{"compound": "Mg5 Pd6 Sn1", "space_group": "No. 10", "system": "(001) surface plane, 6.6 Å thick film", "method": "HSE03", "density of states N(E) averaged over approximately EF ± 0.2 eV [states/eV per atom]": 0.381}
{"compound": "La1 Si1 Zn1", "space_group": "No. 109", "system": "(110) surface plane, 7.5 Å thick film", "method": "optB86b-vdW", "density of states N(E) averaged over approximately EF ± 0.2 eV [states/eV per atom]": 0.641}
{"compound": "In1 S1 Ti2", "space_group": "No. 160", "system": "(112̄0) surface plane, 10.0 Å thick film", "method": "BEEF-vdW", "density of states N(E) averaged over approximately EF ± 0.2 eV [states/eV per atom]": 0.786}
{"compound": "Bi2 Rh2 Y1", "space_group": "No. 59", "system": "(010) surface plane, 4.7 Å thick film", "method": "r²SCAN", "remark": "doubtful", "density of states N(E) averaged over approximately EF ± 0.2 eV [states/eV per atom]": 0.586}
{"compound": "Pd2 Si2 Sr1", "space_group": "No. 139", "system": "(100) surface plane, 10.7 Å thick film", "method": "r²SCAN", "density of states N(E) averaged over approximately EF ± 0.2 eV [states/eV per atom]": 0.511}
{"compound": "RhPtGe2", "space_group": "Pmn21", "method": "r2SCAN+SOC", "density of states N(E) averaged over approximately EF ± 0.2 eV [states/eV per atom]": 0.164}
{"compound": "Mg2Sc2Ir4B", "space_group": "I4/mmm", "method": "optB88-vdW", "density of states N(E) averaged over approximately EF ± 0.2 eV [states/eV per atom]": 0.253}
{"compound": "Cu2 Ir1", "space_group": "No. 164", "system": "(0001) surface plane, 12.6 Å thick film", "method": "WC", "density of states N(E) averaged over approximately EF ± 0.2 eV [states/eV per atom]": 0.739}